HSE06 hybrid DFT gives Gd substituting for La in La2ZnGe [Fm-3m] (1 in 16) a substitution energy of 0.23 eV.
r2SCAN meta-GGA predicts that a Ge dopant on a Sn site in Tl2Sn2S3 [C2/c] (1 in 8) has a substitution energy of 0.48 eV.
r2SCAN meta-GGA predicts that Si substituting for Mo in MoAl5 [C2/c] (1 in 6) has a substitution energy of 3.65 eV.
PBEsol+D3(BJ) gives a Si dopant on an As site (site 2 of 5) in InAl5As5Sb [Pm] (1 in 20) (remark: doubtful: it includes the strain energy of another functional's geometry) a substitution energy of 1.64 eV.
r2SCAN meta-GGA predicts that a Pt dopant on an Au site (9-fold site) in BaAu3Si [I4mm] (1 in 15) has a substitution energy of -0.28 eV.
rVV10 predicts that a Zn dopant on a Ga site in Zr2GaSb3 [P-4m2] (1 in 4) has a substitution energy of 0.22 eV.
r²SCAN+D3(BJ) predicts that an As dopant on an O site (site 2 of 3) in Ruddlesden–Popper Sr3V2O7 (1 in 28) (remark: doubtful: the cells may be in different spin or electronic states, so their differences needn't come from the stated change) has a substitution energy of 5.79 eV.
PET-MAD-S 1.6 (machine-learned potential) gives a substitutional Rh dopant (11-fold site) in omega-phase titanium (1 in 36) a substitution energy of -1.29 eV.
r2SCAN meta-GGA gives a N dopant on a C site in Sc3CP [Cmcm] (1 in 6) a substitution energy of -2.41 eV.
rVV10 predicts that a Sb dopant on a Se site in TeOSe [P21/m] (1 in 8) has a substitution energy of 1.13 eV.
DFT (PBEsol) gives Te substituting for Cl in Rb2GeCl4Br2 [I4/mmm] (1 in 16) a substitution energy of 2.74 eV.
r²SCAN+SOC gives Cd substituting for Zn in BaCaZnS3 [Cmcm] (1 in 6) a substitution energy of 0.53 eV.